Computed values

When gaseous RuMeCl3 (name: trichloro(methyl)ruthenium) is calculated with B2GP-PLYP-D3(BJ)//ωB97X-D3(BJ) (remark: not checked against measurements; a ground state's spin is unsure; spin-contaminated), the vertical electron affinity is 2.31 eV, the AEA is 3.05 eV and the anion vertical electron detachment energy (VEDE) is 3.35 eV.

We ran ωB97M-V//ωB97X-D3(BJ) on gaseous SiClI (name: chloroiodosilylene) (remark: not checked against measurements) and found that its vertical electron affinity is 1.13 eV, its AEA is 1.43 eV and its anion vertical electron detachment energy (VEDE) is 1.57 eV.

We ran B2GP-PLYP-D3(BJ)//ωB97X-D3(BJ) on gaseous HfOI2 (name: diiodooxohafnium) (remark: not checked against measurements; probably a little low, as the bonds to iodine come out too short) and found that its vertical electron affinity is 2.08 eV and its anion vertical electron detachment energy (VEDE) is 2.26 eV.

We ran PBE0-D3(BJ)//ωB97X-D3(BJ) on gaseous PtH (name: platinum monohydride) (remark: not checked against measurements; includes a large, rough spin-orbit shift) and found that its vertical electron affinity is 1.29 eV, its AEA is 1.30 eV and its anion vertical electron detachment energy (VEDE) is 1.29 eV.

When gaseous LaI2(OH) (name: hydroxodiiodolanthanum) is calculated with r2SCAN-D4//ωB97X-D3(BJ) (remark: not checked against measurements; probably a little low, as the bonds to iodine come out too short), the vertical electron affinity is 1.20 eV and the anion vertical electron detachment energy (VEDE) is 1.34 eV.

When gaseous SnI (name: tin monoiodide) is calculated with r2SCAN-D4//ωB97X-D3(BJ) (remark: not checked against measurements; probably a little low, as the bonds to iodine come out too short), the vertical electron affinity is 1.40 eV and the anion vertical electron detachment energy (VEDE) is 1.60 eV.

We ran B2GP-PLYP-D3(BJ)//ωB97X-D3(BJ) on gaseous Cr(acac)3 (name: tris(acetylacetonato)chromium) (remark: not checked against measurements; an electronic state is unsure) and found that its vertical electron affinity is -0.38 eV.

We ran PBE0-D3(BJ)//ωB97X-D3(BJ) on gaseous CuI2 (name: copper diiodide) (remark: not checked against measurements; the double hybrid and the other functionals disagree; probably a little low, as the bonds to iodine come out too short) and found that its vertical electron affinity is 3.79 eV and its anion vertical electron detachment energy (VEDE) is 3.88 eV.

When gaseous PtI2 (name: platinum diiodide) is calculated with r2SCAN-D4//ωB97X-D3(BJ) (remark: not checked against measurements; probably a little low, as the bonds to iodine come out too short), the vertical electron affinity is 3.13 eV and the anion vertical electron detachment energy (VEDE) is 3.29 eV.

When gaseous C6F12O (name: perfluoro(2-methyl-3-pentanone)) is calculated with PBE0-D3(BJ)//ωB97X-D3(BJ) (remark: not checked against measurements), the vertical electron affinity is 1.08 eV and the anion vertical electron detachment energy (VEDE) is 2.48 eV.

When gaseous PbI3 (name: lead triiodide) is calculated with B2GP-PLYP-D3(BJ)//ωB97X-D3(BJ) (remark: not checked against measurements; probably a little low, as the bonds to iodine come out too short), the vertical electron affinity is 3.67 eV and the anion vertical electron detachment energy (VEDE) is 4.26 eV.

We ran PBE0-D3(BJ)//ωB97X-D3(BJ) on gaseous RuI (name: ruthenium monoiodide) (remark: not checked against measurements; probably a little low, as the bonds to iodine come out too short) and found that its vertical electron affinity is 1.42 eV.

We ran r2SCAN-D4//ωB97X-D3(BJ) on gaseous WI (name: tungsten monoiodide) (remark: not checked against measurements; includes a large, rough spin-orbit shift; probably a little low, as the bonds to iodine come out too short) and found that its vertical electron affinity is 1.32 eV.

When gaseous YI (name: yttrium monoiodide) is calculated with ωB97M-V//ωB97X-D3(BJ) (remark: not checked against measurements; probably a little low, as the bonds to iodine come out too short), the vertical electron affinity is 0.55 eV and the anion vertical electron detachment energy (VEDE) is 0.77 eV.

We ran ωB97M-V//ωB97X-D3(BJ) on gaseous NiBr(NH2) (name: amidobromonickel) (remark: not checked against measurements) and found that its vertical electron affinity is 2.04 eV, its AEA is 2.10 eV and its anion vertical electron detachment energy (VEDE) is 2.13 eV.

We ran ωB97M-V//ωB97X-D3(BJ) on gaseous RhBr (name: rhodium monobromide) (remark: not checked against measurements) and found that its vertical electron affinity is 1.52 eV, its AEA is 1.59 eV and its anion vertical electron detachment energy (VEDE) is 1.59 eV.